At the r²SCAN, with independent particles level, tetragonal Ti4MnPd3 [P4/mmm] (gap: HSE06) shows a thickness needed to block 193 nm light to OD 3 of 47 nm, a film n at 193 nm of 1.00 and a 193 nm k value of the film of 2.39.
According to r²SCAN, with independent particles, hexagonal BaSrNi2O6 [P-6m2] (gap: own) has a thickness needed to block 193 nm light to OD 3 of 112 nm, a film n at 193 nm of 1.55 and a 193 nm k value of the film of 0.96.
According to r²SCAN, with independent particles, orthorhombic Ba3Ir [Pnma] (gap: HSE06) has a thickness needed to block 193 nm light to OD 3 of 100 nm, a film n at 193 nm of 0.83 and a 193 nm k value of the film of 1.14.
At the r²SCAN, with independent particles level, half-Heusler MgPdSb [F-43m] (gap: HSE06) shows a thickness needed to block 193 nm light to OD 3 of 71 nm, a film n at 193 nm of 1.33 and a 193 nm k value of the film of 1.55.
At the r²SCAN, with independent particles level, orthorhombic LuPtAu2 [Pmmn] (gap: HSE06) shows a thickness needed to block 193 nm light to OD 3 of 55 nm, a film n at 193 nm of 1.59 and a 193 nm k value of the film of 1.95.
At the r²SCAN+rVV10, with independent particles level, tetragonal CaTl2Bi [P4/mmm] (gap: HSE06) shows a thickness needed to block 193 nm light to OD 3 of 60 nm, a film n at 193 nm of 0.75 and a 193 nm k value of the film of 1.91.
According to r²SCAN, with independent particles, orthorhombic PrTl2 [Cmmm] (gap: HSE06) has a thickness needed to block 193 nm light to OD 3 of 65 nm, a film n at 193 nm of 0.79 and a 193 nm k value of the film of 1.78.
At the PBEsol, with independent particles level, hexagonal Sc3IrAl3Si2 [P-62m] (gap: HSE06) shows a thickness needed to block 193 nm light to OD 3 of 43 nm, a film n at 193 nm of 1.49 and a 193 nm k value of the film of 2.52.
At the r²SCAN, with independent particles level, tetragonal W3P [I-42m] (gap: HSE06) shows a thickness needed to block 193 nm light to OD 3 of 43 nm, a film n at 193 nm of 2.21 and a 193 nm k value of the film of 2.40.
At the PBEsol, with independent particles level, hexagonal Hf2RuAl3 [P63/mmc] (gap: HSE06) shows a thickness needed to block 193 nm light to OD 3 of 42 nm, a film n at 193 nm of 2.05 and a 193 nm k value of the film of 2.50.
At the r²SCAN+rVV10, with independent particles level, maslovite (BiPtTe) (gap: HSE06) shows a thickness needed to block 193 nm light to OD 3 of 54 nm, a film n at 193 nm of 1.33 and a 193 nm k value of the film of 2.03.
At the r²SCAN+D4, with independent particles level, hexagonal Sb2Te [P-3m1] (gap: HSE06) shows a thickness needed to block 193 nm light to OD 3 of 75 nm, a film n at 193 nm of 1.04 and a 193 nm k value of the film of 1.49.
According to r²SCAN, with independent particles, orthorhombic Mn2Pd5Cu [Cmmm] (gap: HSE06) has a thickness needed to block 193 nm light to OD 3 of 68 nm, a film n at 193 nm of 1.05 and a 193 nm k value of the film of 1.66.
According to r²SCAN+rVV10, with independent particles, zinc-blende GaBi [F-43m] (gap: HSE06) has a thickness needed to block 193 nm light to OD 3 of 55 nm, a film n at 193 nm of 0.73 and a 193 nm k value of the film of 2.10.
According to r²SCAN, with independent particles, tetragonal Ca2CoRu3Si4 [P-4m2] (gap: HSE06) has a thickness needed to block 193 nm light to OD 3 of 70 nm, a film n at 193 nm of 1.84 and a 193 nm k value of the film of 1.52.
According to PBEsol, with independent particles, rhombohedral YScS2 [R-3m] (gap: HSE06) has a thickness needed to block 193 nm light to OD 3 of 59 nm, a film n at 193 nm of 2.08 and a 193 nm k value of the film of 1.79.